First-principles data

Within r2SCAN shifted to the HSE06 gap, CuGaCl4 (space group Pna21) is found to have an E_onset (direct absorption, α = 1/μm) of 3.94 eV, a calculated energy difference ΔE (absorption onset minus band gap) of 0.11 eV, an E_onset (direct absorption, α = 10/μm) of 4.65 eV, a direct absorption coefficient at 589 nm of 0.00 per μm and an ideal PCE at 0.5 μm absorber thickness (direct transitions only) of 0.1 %.